{"compound": "amorphous HfO2 with 6.7 OH per nm²", "system": "reaction Hf(NO3)4 → Hf(NO3)3* + NO3* at a full inhibitor layer of acetic acid (bound by AcOH + OH* → C2H3O2* + H2O; 6.7 per nm²), 1.19 nm² cell", "method": "r2SCAN+rVV10", "remark": "not checked against measurements; a surface atom is drawn up, over an unknown barrier; one patch of a glass that a learned potential made", "reaction energy from the separated reactants to the adsorbed products [eV]": 0.46}